DFT-HSE06 gives ThH16F32N16O48Xe15 (space group Cm, monoclinic) a calculated band gap of 2.03 eV.
DFT-r2SCAN predicts that InCd2LiSe4 (space group Cm, monoclinic) has a calculated band gap of 1.23 eV.
DFT-HSE06 gives CuLu8Ge3O20 (space group P1, triclinic) a calculated band gap of 1.85 eV.
DFT-HSE06 gives Nb15TaBi16O64 (space group P1, triclinic) a calculated band gap of 3.93 eV.
DFT-HSE06 predicts that MoTeSe (space group P63mc) has a calculated band gap of 1.10 eV.
DFT-HSE06 predicts that Ag2AuBr6 (space group P21/c) has a calculated band gap of 0.00 eV.
HSEsol gives Ag16In8Al8PoSe31 (space group P1) a calculated band gap of 1.38 eV.
DFT (LDA) gives BiSb2Te3 (space group P-3m1, trigonal) a calculated band gap of 0.00 eV.